{"formula": "a Si vacancy near the interface of SiO2 on 4H-SiC(1-100)", "case": "0.2 Å into the 4H-SiC from interface 2, at a site bonded to 3 C + 1 O", "xc": "HISS", "remark": "one site in one model; a broken-symmetry spin state; the same calculation in HSE06 missed its lab check", "effective U for charge state -2 [eV]": 0.90}
{"formula": "an O vacancy near the interface of HfO2/SiO2 on Si(110)", "case": "0.1 Å into the amorphous HfO2 from interface 2, the first interface of SiO2 with HfO2, at a site bonded to 2 Hf + 1 Si", "xc": "HSE06", "remark": "one site in one model; a nearby site is lower; a lower state of another sort isn't counted; a lower structure may be missing; this method missed its lab check", "effective U for charge state +1 [eV]": 0.36}
{"formula": "As on Si's site near the interface of SiO2 on Si(001) (model 3)", "case": "1.6 Å from interface 2 in a-SiO2, coordinated by 4 O", "xc": "HSE06", "remark": "one site in one model; not converged with the cell's size; this method missed its lab check", "effective U for charge state 0 [eV]": 0.41}